Simulation summary

compound	system	method	remark	result
Si(001)-(2×1) slab with the remaining surface sites passivated by hydrogen	band of the Ge-H stretch of GeH2 bonded to two Si (the higher in wavenumber of 2 such; one mode per cell) at the reacting site before the step Cl* + H* → HCl(g) (with one atom from each of two neighbouring top atoms that aren't dimerised (GeH-Cl and GeH-H); each site atom also has an outer H), 2.4 nm² cell	DFT (PBEsol)	not checked against measurements; rough, from few k-points	in-plane infrared intensity Ix + Iy per cell 3.8 km/mol
α-cristobalite SiO₂(101) with a single-silanol density of 4.9 nm⁻²	band of the O-H stretch of OH bonded to Si (2 modes per cell) at the reacting site before the step Hf-O-H* + HfCl4 → Hf-O-HfCl3* + HCl (earlier: HfCl4 binds at O-H and loses Cl as HCl, then H2O replaces the grafted group's Cl with OH, releasing HCl (three times)), 1.6 nm² cell	rev-vdW-DF2	not checked against measurements	surface-normal component of the infrared intensity per cell 7.5 km/mol
AlN(101̄0) surface with each top-layer Al capped by one NH₂ and each top-layer N by one H	band of the bend of NH bonded to Al and Hf (mixed with the rock of NH2 bonded to Al; the lower in wavenumber of 2 such; one mode per cell) at the reacting site after the step N-H* + Hf(NMe2)4 → N-Hf(NMe2)3* + HNMe2, 0.9 nm² cell	r2SCAN+rVV10	not checked against measurements; noisy force constants; the product may have lower forms	surface-normal component of the infrared intensity per cell 4.5 km/mol
(0001)-oriented SiC (4H polytype) with one OH bonded to each uppermost silicon atom	band of the antisymmetric Si-O stretch of O bonded to two Si (one mode per cell) at the reacting site after the step O-H* + SiMe3(NMe2) → O-SiMe3* + HNMe2, 1.0 nm² cell	rev-vdW-DF2	not checked against measurements; an idealized termination; the product may have lower forms	surface-normal component of the infrared intensity per cell 310 km/mol
GaN(0001), with NH2 on three in four of the top Ga atoms and NH3 on the rest	band of the rock of NH2 bonded to Ga (mixed with the wag of NH2 bonded to Ga; the 3rd highest in wavenumber of 3 such; 2 modes per cell), 1.0 nm² cell	DFT (PBEsol)	not checked against measurements; the slab has an unscreened polarization field	surface-normal component of the infrared intensity per cell 0.0 km/mol
bare (0001)-oriented β-Si₃N₄ surface	band of the N-C stretch of CH2 bonded to C and N (mixed with the rock of CH3 bonded to N; rock of CH3 bonded to C; the 2nd highest in wavenumber of 3 such; 2 modes per cell) at the reacting site after the step Hf(NEtMe)4 → Hf(NEtMe)3* + NEtMe*, 1.5 nm² cell	rev-vdW-DF2	not checked against measurements; the product may have lower forms	surface-normal component of the infrared intensity per cell 51 km/mol
Cu(111) with no preadsorbed species	band of the N-C stretch of C bonded to two C and N (mixed with the skeletal bend at C bonded to two C and N; C-C stretch of CH bonded to two C; one mode per cell) at the reacting site after the step aniline → NHPh* + H* (aniline dissociates at a bond to H), 0.9 nm² cell	DFT (PBEsol)	not checked against measurements; the product may have lower forms	surface-normal component of the infrared intensity per cell 1.7 km/mol
clean Si0.75Ge0.25(001)-2×1	band of the umbrella of GeH3 bonded to Si (one mode per cell) at the reacting site after the step GeH4(g) → GeH3* + H* (at the two atoms of one dimer (bare Si and bare Si)), 2.4 nm² cell	DFT (PBEsol)	not checked against measurements; the product may have lower forms; rough, from few k-points	in-plane infrared intensity Ix + Iy per cell 180 km/mol
hydroxylated (1̄11) surface of monoclinic HfO₂ with 2.3 terminal OH/nm² and 2.3 bridging OH/nm²	band of the skeletal bend at W bonded to five F and two O (mixed with the Hf-F stretch of F bonded to Hf and W; skeletal bend at Hf bonded to F and six O; the 2nd highest in wavenumber of 3 such; 3 modes per cell) at the reacting site after the step O-H* + WF6 → O-WF5* + HF, 1.3 nm² cell	rev-vdW-DF2	not checked against measurements; the product may have lower forms; less sure, as it couples to atoms that were held	surface-normal component of the infrared intensity per cell 7.8 km/mol
OH/H-terminated Ge(100)-(2×1) (one of each per dimer, all OH on the same side of the dimer row)	band of the O-H stretch of OH bonded to Ge (the lower in wavenumber of 2 such; one mode per cell) at the reacting site after the step O-H* + HfCl4 → O-HfCl3* + HCl, 1.3 nm² cell	DFT (PBEsol)	not checked against measurements; the product may have lower forms	surface-normal component of the infrared intensity per cell 6.1 km/mol
(0001)-oriented α-Al₂O₃ with a hydroxylated surface (15.3 bridging OH sites/nm²)	band of the O-H stretch of hydrogen-bonded OH bonded to two Al (one mode per cell) at the reacting site before the step O-H* + Hf(OMe)4 → O-Hf(OMe)3* + MeOH, 1.4 nm² cell	rev-vdW-DF2	not checked against measurements	surface-normal component of the infrared intensity per cell 0.3 km/mol
hydroxylated β-Ga₂O₃(010) surface with 5.8 terminal and 5.8 bridging OH groups per nm²	band of the O-H stretch of hydrogen-bonded OH bonded to two Ga (the 3rd highest in wavenumber of 4 such; 2 modes per cell), 1.4 nm² cell	r2SCAN+rVV10	not checked against measurements; noisy force constants	surface-normal component of the infrared intensity per cell 110 km/mol